First-principles data

α-cristobalite SiO2(101) with 4.9 OCH3 per nm², band of the umbrella of CH3 bonded to O (mixed with the antisymmetric deformation of CH3 bonded to O; 8 modes per cell), 1.6 nm² cell; rev-vdW-DF2 (remark: not checked against measurements); IR band intensity per simulation cell (electric field along the surface normal) 1.1 km/mol